Compound, Symmetry, Theory, Remark, Energy of formation [eV/atom]
Ag2SnSe3, Cmc21, r2SCAN meta-GGA, -, -0.3
MgCd2O3, Cmc21, DFT (PBEsol), -, -1.6
BeK2GeCl6, R3, HSE06 hybrid DFT, doubtful: it relaxed to a cell whose proportions differ from the given one's by over 8%, -1.5
CdSn4Te5, I4/m, optB86b-vdW, doubtful: it includes the strain energy of another functional's geometry, -0.3